Computed values

Formula & Symmetry & Functional & Computed Eg [eV] \\
\hline
CaSnTe2 & P4/mmm & SCAN0 & 1.22 \\